Computed values

| formula | symmetry | theory | remark | energy of mixing from Ti2ZnN and Zr2ZnN in the R-3m structure [meV/atom] |
|---|---|---|---|---|
| Zr<sub>3</sub>TiZn<sub>2</sub>N<sub>2</sub> | Pm, No. 6 | AM05 | doubtful: it includes the strain energy of another functional's geometry | 4.777 |